DFT results

LiMg2In2 (Cmmm) by DFT (r2SCAN) → solar absorptivity of a planar surface 20 %, −ε$_{1}$/ε$_{2}$ at 300 nm 2.30, reflectivity at 300 nm 78 %, daylight transmittance at a film thickness of 10 nm 19 %, difference in %R between polarizations (λ = 300 nm) 8 points, E$_{p}$,mid/E$_{p}$,max of the three principal plasma energies 0.94
Lu$_{2}$OH$_{2}$I$_{2}$ (R3m) by r2SCAN with spin-orbit coupling → conduction-band-edge spin splitting calculated with r²SCAN 0.000 meV, proportion of spin along one axis at the top of the valence band (r2SCAN meta-GGA) 50 %, r2SCAN spin splitting at the valence band maximum 11 meV, Rashba coupling strength α$_{R}$ at the bottom of the conduction band in r2SCAN 0.01 eV Å, α$_{R}$ (VBM, r2SCAN) 0.18 eV Å
NaBa2O (Cmme) by DFT (r2SCAN) → magnetization M 0.00 μ_B/atom
Ba$_{2}$SnGeO$_{6}$ (Fm-3m) by DFT (r2SCAN) → cell volume per atom 13.0 Å^3/atom